Calculated properties

## aluminum nitride (AlN), zirconium replacing aluminum neighboring a nitrogen self-interstitial, charge state 0, Cs symmetry
PBEsol at r2SCAN's lattice results
nitrogen–nitrogen bond distance in the defect centre: 1.475 Å

## pristine W(110), N atom (bonded to N, and to 3 W of the surface) of intact adsorbed N2O, adsorption density 0.88 nm⁻²
r2SCAN+rVV10 results
remark: at best metastable, as a reacted form is lower
nitrogen–nitrogen bond length: 1.39 Å
smallest r(N–W) to a substrate atom: 2.05 Å
largest N(adsorbate)–W(surface) bond distance: 2.36 Å
vertical position with respect to the top non-H surface atom prior to adsorption: 1.3 Å

## cubic scandium oxide, nitrogen replacing oxygen neighboring nitrogen replacing oxygen, charge state +1, C2 symmetry
RPBE at r2SCAN's lattice results
nitrogen–nitrogen bond distance in the defect centre: 1.372 Å

## wurtzite GaN in P63mc, Al on Ga's site next to interstitial N, charge +1, Cs symmetry
PBEsol at r2SCAN's lattice results
nitrogen–nitrogen bond distance in the defect centre: 1.271 Å
average Al–N bond length over 4 bonds to the defect Al: 1.876 Å